When the O→Si⁴⁺→O hopping pathway for O in a-SiO$_2$ at ε = +1.5% (structure G, site 75, θ(Si–O–Si) = 133°, 170°) is calculated with PET-MAD (a learned potential), the reaction energy of the hop is -0.606 eV and the migration energy is 1.61 eV.

When Be hopping along O-Ge(for Si⁴⁺)-O at a Si(110)/SiO2 interface, model B (around 8: Si-O-Si 129° and 139°) at +1.9% strain is calculated with PET-MAD (a learned potential), the reaction energy of the hop is 0.101 eV and the migration energy is 0.936 eV.